- CaNiSi2 [P6_3/mmc]: r²SCAN reflectance (450 nm) 36 %, reflectance (550 nm) 40 %, reflectance (633 nm) 44 %, reflectance (650 nm) 44 %
- C16H12O2 [P2_1]: r2SCAN+rVV10 elastic constant (C44) 10.6 GPa, elastic constant (C55) 4.3 GPa, elastic constant (C66) 3.3 GPa, elastic constant (C15) -0.3 GPa, elastic constant (C25) -0.7 GPa, elastic constant (C35) -1.1 GPa